Relaxed structures from a DFT study of an As vacancy near the interface of Al2O3 on In0.5Ga0.5As(110)

They can include metastable forms and reference structures, such as a clean host or a free molecule. Learned potentials proposed many of the starting structures, and made any amorphous part.

A periodic cell (Al60As53Ga30H4In24O90, net moment 1 μB), relaxed in r2SCAN:
261
Lattice="11.849 0 0 0 12.4576 0 0.4713 -0.3127 30.4117" pbc="T T T"
As 1.613 4.157 0.208
As 1.607 8.269 0.199
As 7.348 8.276 0.191
As 1.617 0.016 0.328
As 7.791 4.158 0.438
Ga 3.064 6.221 0.514
Ga 9.052 1.92 0.667
Ga 8.884 6.463 0.667
Ga 8.928 10.042 0.734
Ga 2.708 10.333 0.848
As 7.709 12.301 0.819
Ga 2.733 2.131 0.916
H 8.517 12.306 2.1
In 0.208 4.16 2.438
In 6.094 4.201 2.516
In 6.043 8.243 2.482
In 0.256 8.254 2.454
In 0.153 12.394 2.518
As 4.408 6.202 2.608
As 10.417 6.232 2.579
As 4.39 10.294 2.629
In 5.824 -0.016 2.725
As 10.464 2.062 2.655
As 4.428 2.159 2.677
As 10.426 10.277 2.659
As 7.64 4.149 4.642
As 1.716 8.265 4.643
As 7.613 8.281 4.608
As 1.709 -0.015 4.654
As 7.581 -0.005 4.704
Ga 8.987 2.066 4.68
As 1.66 4.163 4.682
Ga 3.099 6.196 4.692
Ga 9.018 6.225 4.657
Ga 3.053 10.353 4.715
Ga 8.97 10.361 4.679
Ga 3.038 2.104 4.759
In 0.109 0.003 6.732
In 6.042 4.138 6.742
As 10.345 6.216 6.749
In 6.025 8.283 6.708
In 11.925 8.303 6.692
As 4.452 10.379 6.744
As 10.336 10.395 6.735
In 6.026 0.025 6.824
As 4.404 2.09 6.832
As 10.349 2.069 6.756
In 11.951 4.147 6.823
As 4.429 6.202 6.764
As 1.698 0.01 8.819
As 7.615 4.143 8.844
Ga 3.001 6.218 8.783
Ga 8.997 6.212 8.833
As 1.683 8.319 8.768
As 7.649 8.303 8.773
Ga 3.058 10.391 8.782
Ga 8.969 10.413 8.805
As 7.607 0.045 8.907
Ga 3.032 2.118 8.922
Ga 9.019 2.096 8.853
As 1.626 4.164 9.002
As 4.464 6.211 10.781
In 11.921 8.309 10.832
As 4.47 10.388 10.803
As 10.333 10.396 10.848
In 11.947 0.014 10.899
As 10.406 2.134 10.918
In 6.025 4.091 10.948
As 10.366 6.207 10.906
In 6.069 8.311 10.851
In 5.956 0.082 10.983
As 4.285 2.128 11.074
In 0.213 4.202 11.324
Ga 3.326 6.642 12.846
Ga 8.886 10.382 12.85
As 1.688 8.4 12.909
Ga 3.174 10.411 12.875
As 1.719 -0.07 12.968
As 7.576 0.022 13.032
Ga 9.006 2.036 12.961
As 7.64 4.139 13.006
Ga 9.031 6.22 12.987
As 7.608 8.252 12.962
Ga 2.918 2.09 13.252
In 0.595 3.91 14.406
As 10.242 10.252 14.849
In 11.798 -0.144 14.892
As 10.543 2.11 14.889
As 10.588 5.995 14.912
As 4.582 10.415 14.893
As 4.358 6.157 14.969
In 6.01 8.235 15.049
In 11.893 8.263 14.976
In 6.01 4.063 15.071
As 4.481 1.975 15.218
In 6.279 -0.009 15.35
Ga 2.567 6.438 16.671
Ga 3.006 10.338 16.738
As 1.599 -0.071 16.918
As 7.929 3.865 16.935
Ga 9.126 5.997 16.929
Ga 8.935 10.265 16.924
Ga 2.812 2.048 17.032
As 1.452 4.233 17.071
As 7.623 8.032 17.134
As 1.387 8.493 17.143
Ga 9.619 1.884 17.183
As 7.906 0.029 17.444
H 3.977 10.447 17.987
H 7.229 3.988 18.273
O 3.573 6.59 18.298
O 10.346 9.956 18.272
O 10.847 2.778 18.417
O 9.995 5.515 18.812
O 3.408 1.414 18.899
Al 11.355 4.402 19.032
O 10.467 0.439 19.085
O 5 4.02 19.121
Al 10.997 11.31 19.198
Al 2.106 0.108 19.281
Al 3.806 5.239 19.37
Al 3.867 7.804 19.545
O 5.172 8.984 19.541
Al 7.054 8.399 19.586
Al 9.752 9.065 19.705
O 8.054 9.835 19.656
O 0.804 11.137 19.723
Al 11.168 1.787 19.949
O 8.776 7.622 19.851
Al 4.036 2.644 19.984
O 6.274 11.531 20.037
O 2.775 4.042 20.187
Al 9.017 5.984 20.215
O 3.209 11.245 20.246
O 1.112 1.329 20.266
O 2.31 8.324 20.334
Al 4.865 10.573 20.298
O 5.946 2.258 20.411
Al 6.26 3.973 20.38
O 0.725 5.658 20.362
O 7.364 5.345 20.51
O 4.537 6.457 20.487
Al 1.9 10.068 20.529
O 11.296 8.498 20.647
O 10.938 3.577 20.699
Al 8.118 11.159 20.742
Al 6.321 0.631 20.751
O 10.073 10.691 20.753
Al 0.795 7.349 20.866
O 8.049 0.48 21.113
O 6.705 7.908 21.362
Al 1.67 4.576 21.464
Al 5.945 6.284 21.582
O 10.676 1.182 21.701
O 3.554 2.124 21.674
Al 1.863 1.752 21.79
O 9.835 5.894 21.843
O 5.459 4.466 21.901
Al 11.189 9.911 21.959
O 5.24 0.372 22.066
O 1.196 9.925 22.145
O 4.985 10.143 22.076
Al 9.013 1.372 22.23
Al 10.214 4.159 22.217
O 7.765 10.442 22.373
O 1.138 3.172 22.507
Al 6.462 9.213 22.521
O 8.741 3.108 22.596
O 2.634 5.402 22.69
O 0.572 7.025 22.68
O 1.421 0.47 22.96
Al 4.828 1.933 22.992
Al 10.63 7.111 22.98
Al 11.471 0.389 23.059
O 5.197 6.564 23.148
O 10.431 8.841 23.165
Al 4.761 11.56 23.221
Al 4.332 4.993 23.322
O 11.04 11.206 23.282
O 8.941 0.4 23.714
O 11.125 4.351 23.708
Al 1.97 9.629 23.709
O 2.89 8.142 23.806
O 6.453 1.926 23.886
Al 1.964 6.58 23.891
Al 7.959 11.343 23.927
O 4.282 3.385 24.039
Al 7.594 3.266 24.104
O 3.222 10.847 24.129
O 4.091 0.696 24.154
O 6.141 8.703 24.158
O 6.261 11.646 24.177
Al 0.463 2.966 24.291
O 11.188 1.52 24.378
Al 4.529 7.62 24.382
Al 2.347 0.55 24.485
O 6.924 4.724 24.644
O 10.12 6.681 24.606
Al 10.719 10.003 24.583
O 3.601 5.993 24.893
O 0.698 9.645 24.902
O 8.863 10.231 24.94
O 2.065 2.222 24.957
Al 9.505 1.244 25.233
Al 11.226 5.309 25.25
Al 5.995 0.617 25.278
O 8.822 2.888 25.344
O 0.905 6.369 25.371
Al 3.7 2.772 25.578
O 12.082 3.816 25.85
Al 6.555 8.493 25.88
O 2.054 -0.224 26.032
O 7.717 0.439 25.966
Al 3.334 11.008 25.964
O 7.526 6.994 26.059
Al 9.277 7.017 26.146
O 4.819 8.157 26.103
O 5.015 1.78 26.337
Al 6.852 5.293 26.274
O 4.942 11.463 26.298
O 10.776 10.31 26.355
Al 3.78 5.592 26.63
O 2.991 3.97 26.736
O 10.203 5.635 26.757
O 2.524 9.694 26.814
Al 0.655 9.931 26.758
Al 8.986 10.085 26.773
O 10.088 1.396 26.885
O 7.137 9.804 26.907
Al 8.984 3.03 27.149
O 5.374 5.422 27.067
Al 1.178 6.8 27.12
Al 1.316 3.651 27.24
O 9.456 8.357 27.277
O 2.896 6.946 27.417
O 7.734 4.293 27.472
Al 3.74 8.546 27.499
O 12.149 8.259 27.573
Al 7.922 0.324 27.732
Al 5.763 10.718 27.685
Al 1.758 0.302 27.814
O 0.946 1.962 27.82
O 0.743 5.254 27.939
O 0.5 11.44 27.96
O 9.079 11.447 27.977
Al 4.959 1.196 28.089
O 3.394 0.523 28.24
O 6.283 -0.14 28.303
Al 11.086 1.839 28.252
O 8.038 1.977 28.275
O 10.402 3.491 28.314
Al 10.857 5.194 28.35
O 4.744 9.56 28.461
Al 10.667 8.24 28.62
Al 6.947 3.312 28.848
Al 10.725 11.468 28.792
O 5.424 2.565 29.022
O 10.506 6.592 29.351
O 10.695 0.692 29.511
O 10.581 9.798 29.495
H 4.603 5.901 29.775

A periodic cell (Al60As53Ga30H4In24O90, net moment 1 μB), relaxed in r2SCAN:
261
Lattice="11.849 0 0 0 12.4576 0 0.4713 -0.3127 30.4117" pbc="T T T"
As 1.619 4.146 0.199
As 1.626 8.25 0.187
As 7.353 8.26 0.191
As 1.628 -0.003 0.311
As 7.807 4.146 0.436
Ga 3.08 6.2 0.506
Ga 9.063 1.907 0.667
Ga 8.893 6.453 0.672
Ga 8.93 10.027 0.736
Ga 2.729 10.316 0.822
As 7.72 12.286 0.811
Ga 2.753 2.116 0.873
H 8.531 12.293 2.091
In 0.225 4.14 2.436
In 0.274 8.234 2.443
In 6.113 4.182 2.51
In 6.054 8.221 2.482
In 0.169 12.369 2.504
As 10.483 2.04 2.649
As 4.449 2.139 2.628
As 4.424 6.177 2.601
As 10.436 6.213 2.573
As 4.408 10.276 2.61
As 10.44 10.254 2.649
In 5.842 12.422 2.715
As 1.735 -0.044 4.63
As 7.664 4.126 4.632
As 1.748 8.238 4.625
As 7.63 8.253 4.603
As 7.604 -0.03 4.689
Ga 9.008 2.042 4.673
Ga 3.066 2.075 4.705
As 1.68 4.132 4.681
Ga 3.12 6.163 4.686
Ga 9.042 6.202 4.651
Ga 3.081 10.326 4.699
Ga 8.988 10.331 4.669
In 0.132 -0.031 6.705
As 10.383 2.041 6.743
In 6.066 4.113 6.729
As 10.381 6.188 6.736
In 6.053 8.24 6.711
In 0.115 8.268 6.673
As 4.482 10.344 6.731
As 10.373 10.353 6.711
In 6.052 -0.006 6.806
As 4.431 2.061 6.769
In 0.133 4.119 6.836
As 4.442 6.168 6.765
As 1.723 -0.021 8.787
Ga 3.04 2.097 8.829
Ga 9.068 2.07 8.845
As 7.668 4.116 8.813
Ga 3.013 6.177 8.787
Ga 9.062 6.167 8.835
As 7.686 8.246 8.774
As 1.705 8.286 8.763
Ga 3.082 10.355 8.762
Ga 9.013 10.351 8.777
As 7.687 -0.008 8.852
As 1.629 4.132 9.044
In 11.954 -0.014 10.849
As 4.484 6.172 10.783
In 6.077 8.283 10.831
In 11.931 8.264 10.82
As 4.482 10.356 10.785
As 10.351 10.358 10.838
In 6.04 0.01 10.899
As 4.425 2.083 10.885
As 10.444 2.122 10.925
In 6.1 4.093 10.919
As 10.427 6.132 10.923
In 0.298 4.138 11.461
Ga 3.158 10.331 12.848
Ga 8.903 10.38 12.842
Ga 9.018 2.006 12.949
Ga 3.355 6.595 12.853
As 1.689 8.322 12.904
As 7.604 8.261 12.948
As 1.698 12.301 12.938
As 7.58 0.007 13.017
As 7.677 4.133 12.996
Ga 9.022 6.244 12.955
Ga 3.689 1.236 13.073
In 0.327 4.113 14.521
In 11.819 -0.115 14.907
As 10.511 2.103 14.916
As 10.243 10.288 14.856
As 4.595 10.422 14.851
As 10.476 6.137 14.966
As 4.375 6.152 14.983
In 6.011 8.241 15.04
In 11.919 8.325 14.994
In 6.05 4.082 15.054
In 6.284 0.006 15.35
As 4.504 2.013 15.258
Ga 2.569 6.457 16.671
Ga 3.063 10.375 16.726
As 1.62 -0.059 16.915
Ga 8.922 10.267 16.927
Ga 2.787 2.075 17.036
As 7.927 3.862 16.956
Ga 9.064 6.022 16.987
As 1.415 4.272 17.059
As 1.435 8.54 17.15
Ga 9.609 1.863 17.222
As 7.581 8.05 17.155
As 7.885 0.018 17.457
H 4.046 10.529 17.962
H 7.173 3.975 18.265
O 3.55 6.584 18.314
O 10.327 9.959 18.281
O 10.843 2.795 18.434
O 9.967 5.528 18.843
O 3.388 1.417 18.917
O 10.462 0.454 19.072
O 4.981 4.027 19.138
Al 11.333 4.422 19.058
Al 10.972 11.317 19.206
Al 2.09 0.113 19.287
Al 3.79 5.243 19.394
O 5.139 8.989 19.549
Al 3.839 7.806 19.556
Al 7.025 8.41 19.598
Al 9.727 9.071 19.714
O 8.032 9.843 19.667
O 0.782 11.146 19.722
O 8.748 7.631 19.869
Al 11.159 1.796 19.959
Al 4.018 2.648 19.994
O 6.253 11.534 20.051
O 2.747 4.045 20.189
Al 8.989 5.996 20.243
O 3.183 11.24 20.243
O 1.096 1.333 20.277
O 2.281 8.322 20.344
Al 4.84 10.578 20.304
O 5.931 2.263 20.421
Al 6.24 3.977 20.397
O 0.697 5.659 20.368
O 7.338 5.354 20.53
O 4.512 6.466 20.506
Al 1.871 10.068 20.527
O 10.923 3.583 20.719
O 11.273 8.504 20.653
Al 6.301 0.636 20.76
O 10.053 10.702 20.76
Al 8.091 11.164 20.754
Al 0.769 7.351 20.876
O 8.03 0.485 21.117
O 6.677 7.917 21.373
Al 1.645 4.575 21.472
Al 5.923 6.29 21.596
O 10.659 1.178 21.702
O 3.537 2.137 21.686
Al 1.849 1.754 21.8
O 5.432 4.47 21.912
O 9.813 5.899 21.863
Al 11.167 9.916 21.966
O 5.217 0.379 22.073
O 1.174 9.93 22.147
O 4.963 10.151 22.085
Al 8.997 1.373 22.234
Al 10.195 4.163 22.233
O 7.746 10.446 22.384
O 1.121 3.172 22.517
Al 6.438 9.222 22.533
O 8.726 3.109 22.603
O 2.612 5.405 22.695
O 0.551 7.027 22.687
O 1.407 0.47 22.966
Al 4.811 1.94 23.002
Al 10.612 7.116 22.995
Al 11.457 0.391 23.062
O 5.18 6.564 23.165
O 10.411 8.845 23.172
Al 4.742 11.567 23.229
Al 4.309 4.996 23.332
O 11.021 11.209 23.29
O 8.925 0.402 23.717
O 11.11 4.353 23.719
Al 1.951 9.634 23.711
O 2.871 8.147 23.812
O 6.438 1.929 23.892
Al 1.946 6.583 23.899
Al 7.942 11.346 23.939
Al 7.582 3.267 24.111
O 4.267 3.389 24.052
O 3.2 10.856 24.134
O 4.076 0.702 24.164
O 6.119 8.708 24.169
O 6.242 11.651 24.182
Al 0.449 2.966 24.302
O 11.173 1.522 24.38
Al 4.509 7.623 24.394
Al 2.332 0.545 24.494
O 6.92 4.728 24.647
O 10.106 6.684 24.62
Al 10.702 10.005 24.591
O 3.576 5.996 24.9
O 0.682 9.649 24.906
O 8.846 10.233 24.949
O 2.05 2.219 24.963
Al 9.492 1.242 25.237
Al 5.984 0.622 25.282
O 8.81 2.886 25.349
Al 11.212 5.309 25.261
O 0.888 6.371 25.379
Al 3.685 2.767 25.588
O 12.069 3.815 25.859
Al 6.538 8.492 25.89
O 2.041 -0.225 26.044
O 7.705 0.435 25.968
Al 3.317 11.006 25.972
O 7.51 6.995 26.066
O 4.802 8.156 26.115
Al 9.261 7.014 26.157
O 5.01 1.783 26.343
Al 6.84 5.291 26.278
O 4.926 11.456 26.305
O 10.76 10.305 26.362
Al 3.764 5.589 26.636
O 2.978 3.966 26.744
O 10.186 5.631 26.765
O 2.509 9.691 26.821
Al 0.641 9.93 26.764
Al 8.97 10.081 26.782
O 10.076 1.39 26.888
O 7.122 9.801 26.917
O 5.358 5.418 27.063
Al 1.165 6.798 27.129
Al 8.973 3.029 27.154
Al 1.304 3.648 27.251
O 9.44 8.354 27.286
O 2.883 6.942 27.424
O 7.721 4.292 27.478
Al 3.723 8.544 27.513
O 12.136 8.258 27.576
Al 7.911 0.321 27.735
Al 5.748 10.717 27.693
Al 1.748 0.298 27.83
O 0.935 1.957 27.825
O 0.731 5.252 27.945
O 0.486 11.436 27.962
O 9.066 11.444 27.983
Al 4.954 1.199 28.093
O 3.387 0.535 28.239
O 6.272 -0.14 28.306
Al 11.075 1.835 28.251
O 8.026 1.974 28.275
O 10.392 3.486 28.314
Al 10.845 5.189 28.356
O 4.726 9.562 28.474
Al 10.656 8.236 28.624
Al 10.714 11.463 28.795
Al 6.942 3.31 28.857
O 5.417 2.565 29.032
O 10.504 6.589 29.355
O 10.691 0.689 29.512
O 10.576 9.794 29.496
H 4.621 5.878 29.768

A periodic cell (Al60As53Ga30H4In24O90, net moment 1 μB), relaxed in r2SCAN:
261
Lattice="11.849 0 0 0 12.4576 0 0.4713 -0.3127 30.4117" pbc="T T T"
As 1.644 4.148 0.222
As 1.648 8.258 0.201
As 7.38 8.265 0.213
As 1.656 0.005 0.328
As 7.821 4.144 0.443
Ga 3.103 6.207 0.514
Ga 9.084 1.909 0.681
Ga 8.914 6.451 0.687
Ga 8.958 10.033 0.752
Ga 2.75 10.322 0.848
As 7.739 12.29 0.829
Ga 2.773 2.123 0.915
H 8.549 12.295 2.109
In 0.252 4.146 2.462
In 6.137 4.188 2.53
In 0.299 8.24 2.46
In 6.082 8.229 2.506
In 0.201 12.381 2.525
As 4.45 6.186 2.605
As 10.46 6.217 2.591
As 4.433 10.283 2.633
In 5.866 -0.028 2.742
As 10.506 2.047 2.665
As 4.47 2.147 2.677
As 10.471 10.265 2.664
As 1.767 8.249 4.646
As 7.664 8.264 4.623
As 1.765 -0.032 4.657
As 7.632 -0.021 4.713
Ga 9.037 2.052 4.696
As 1.706 4.148 4.708
As 7.691 4.134 4.652
Ga 3.149 6.18 4.691
Ga 9.07 6.209 4.677
Ga 3.109 10.334 4.725
Ga 9.021 10.343 4.687
Ga 3.087 2.091 4.76
In 0.154 -0.01 6.725
In 0.143 8.283 6.708
In 6.099 8.258 6.739
As 10.398 10.372 6.733
In 6.081 0.012 6.833
As 4.46 2.078 6.829
As 10.404 2.06 6.773
In 6.101 4.132 6.756
As 4.485 6.19 6.752
As 10.408 6.2 6.767
As 4.514 10.356 6.757
In 0.162 4.133 6.867
As 1.739 -0.02 8.815
Ga 3.092 6.176 8.789
As 1.732 8.276 8.79
As 7.726 8.27 8.809
Ga 3.093 10.349 8.777
Ga 9.029 10.385 8.798
As 7.708 0.038 8.887
Ga 3.044 2.092 8.883
Ga 9.121 2.11 8.905
As 7.687 4.132 8.852
Ga 9.097 6.18 8.876
As 1.677 4.15 9.062
As 4.488 6.212 10.8
As 4.502 10.361 10.796
In 6.06 -0.002 10.929
In 11.947 0.066 10.859
In 6.094 4.158 10.945
In 6.088 8.276 10.852
In 11.954 8.33 10.86
As 10.371 10.414 10.852
As 4.44 2.093 10.964
As 10.537 2.263 10.971
As 10.489 6.159 10.96
In 0.526 4.308 11.583
Ga 2.934 6.171 12.711
Ga 8.917 10.378 12.848
Ga 9.042 2.048 12.94
As 1.738 8.326 12.901
Ga 3.194 10.313 12.861
As 1.719 12.317 12.941
As 7.618 0.025 13.016
As 7.669 4.144 13.03
Ga 9.046 6.232 12.963
As 7.628 8.255 12.958
Ga 3.325 1.646 13.081
In 0.292 4.062 14.651
As 4.286 6.125 14.842
In 11.818 -0.118 14.905
As 10.254 10.278 14.86
As 4.606 10.385 14.865
As 10.47 2.068 14.964
As 10.495 6.144 14.979
In 5.966 8.159 14.998
In 11.955 8.334 14.956
In 6.005 4.13 15.079
As 4.487 2.001 15.197
In 6.28 -0.033 15.305
Ga 2.621 6.441 16.633
Ga 3.063 10.335 16.732
As 1.616 -0.098 16.911
Ga 8.899 10.245 16.913
Ga 2.759 2.041 17.005
As 7.908 3.831 16.961
Ga 9.05 5.998 16.979
As 1.453 4.254 17.113
As 7.558 8.023 17.133
As 1.437 8.5 17.144
Ga 9.61 1.795 17.282
As 7.834 -0.012 17.439
H 4.043 10.518 17.965
H 7.184 4.002 18.283
O 3.575 6.584 18.292
O 10.314 9.958 18.268
O 10.842 2.795 18.446
O 9.965 5.514 18.841
O 3.383 1.423 18.883
O 10.462 0.459 19.036
O 4.971 4.021 19.122
Al 11.338 4.419 19.071
Al 10.965 11.314 19.189
Al 2.091 0.108 19.277
Al 3.781 5.24 19.378
Al 3.838 7.802 19.542
O 5.138 8.984 19.543
Al 7.023 8.401 19.584
Al 9.724 9.067 19.703
O 8.028 9.835 19.658
O 0.773 11.144 19.716
O 8.748 7.625 19.857
Al 11.163 1.793 19.96
Al 4.012 2.644 19.977
O 6.251 11.527 20.05
O 2.745 4.042 20.189
Al 8.985 5.991 20.236
O 3.18 11.241 20.235
O 1.099 1.325 20.27
O 2.279 8.32 20.334
Al 4.837 10.572 20.297
O 5.928 2.257 20.399
Al 6.234 3.973 20.379
O 0.692 5.656 20.366
O 7.333 5.349 20.522
O 4.499 6.459 20.499
Al 1.866 10.066 20.517
O 11.271 8.504 20.644
Al 6.301 0.633 20.75
O 10.931 3.578 20.729
O 10.05 10.705 20.746
Al 8.084 11.156 20.746
Al 0.767 7.351 20.869
O 8.031 0.481 21.105
O 6.673 7.909 21.361
Al 1.642 4.572 21.469
Al 5.917 6.284 21.583
O 10.657 1.162 21.686
O 3.54 2.123 21.669
Al 1.851 1.748 21.795
O 5.426 4.46 21.898
O 9.807 5.896 21.859
Al 11.164 9.915 21.956
O 5.226 0.377 22.069
O 1.173 9.928 22.139
O 4.961 10.147 22.078
Al 8.996 1.366 22.227
Al 10.192 4.163 22.234
O 7.745 10.438 22.376
O 1.125 3.165 22.515
Al 6.436 9.213 22.522
O 8.728 3.102 22.601
O 2.607 5.401 22.691
O 0.549 7.027 22.682
O 1.407 0.464 22.96
Al 4.813 1.936 22.994
Al 10.61 7.114 22.99
Al 11.457 0.386 23.054
O 5.18 6.556 23.155
O 10.411 8.843 23.163
Al 4.745 11.563 23.223
Al 4.305 4.99 23.32
O 11.021 11.205 23.282
O 8.924 0.396 23.711
O 11.113 4.354 23.715
Al 1.953 9.63 23.702
O 2.873 8.143 23.804
O 6.438 1.925 23.89
Al 1.945 6.581 23.895
Al 7.944 11.338 23.93
O 4.265 3.384 24.042
Al 7.583 3.261 24.109
O 3.204 10.85 24.128
O 4.075 0.698 24.155
O 6.122 8.7 24.16
O 6.246 11.646 24.177
Al 0.45 2.963 24.295
O 11.17 1.521 24.368
Al 4.511 7.617 24.385
Al 2.332 0.542 24.488
O 6.925 4.724 24.646
O 10.108 6.684 24.617
Al 10.705 10.002 24.585
O 3.577 5.992 24.893
O 0.684 9.645 24.9
O 8.851 10.23 24.944
O 2.049 2.215 24.96
Al 9.491 1.237 25.233
Al 5.985 0.614 25.281
O 8.811 2.882 25.347
Al 11.214 5.308 25.258
O 0.89 6.369 25.376
Al 3.687 2.764 25.581
O 12.07 3.812 25.853
Al 6.54 8.488 25.882
O 2.042 -0.23 26.036
O 7.709 0.433 25.967
Al 3.322 11.003 25.965
O 7.514 6.992 26.065
O 4.805 8.152 26.106
Al 9.265 7.015 26.157
O 5.01 1.78 26.339
Al 6.844 5.287 26.277
O 4.93 11.458 26.297
O 10.765 10.305 26.356
Al 3.767 5.587 26.629
O 2.981 3.964 26.736
O 10.191 5.631 26.764
O 2.513 9.688 26.814
Al 0.645 9.927 26.76
Al 8.975 10.08 26.778
O 10.082 1.386 26.882
O 7.126 9.8 26.907
O 5.361 5.416 27.057
Al 1.168 6.795 27.127
Al 8.977 3.026 27.151
Al 1.307 3.645 27.242
O 9.445 8.354 27.286
O 2.886 6.94 27.42
O 7.725 4.288 27.479
Al 3.727 8.541 27.506
O 12.141 8.256 27.576
Al 7.916 0.318 27.734
Al 5.753 10.716 27.685
Al 1.753 0.297 27.821
O 0.94 1.957 27.823
O 0.736 5.246 27.943
O 0.493 11.435 27.962
O 9.072 11.441 27.982
Al 4.956 1.198 28.091
O 3.39 0.528 28.233
Al 11.079 1.832 28.248
O 6.275 -0.142 28.301
O 8.035 1.97 28.276
O 10.397 3.483 28.31
Al 10.85 5.187 28.355
O 4.733 9.559 28.462
Al 10.66 8.235 28.626
Al 10.721 11.461 28.796
Al 6.952 3.305 28.862
O 5.427 2.56 29.031
O 10.514 6.587 29.356
O 10.7 0.687 29.511
O 10.587 9.794 29.498
H 4.636 5.883 29.769
